Simulation summary

Task: estimate the PBE result for rhombohedral intermetallic Cs₅Au₂Bi in R3̄m.
Answer: ΔE_f -0.3 eV per atom

Q: What does r2SCAN+rVV10 give for K6LaSb3 in Cmc21?
A: The computed E_gap is 1.5 eV.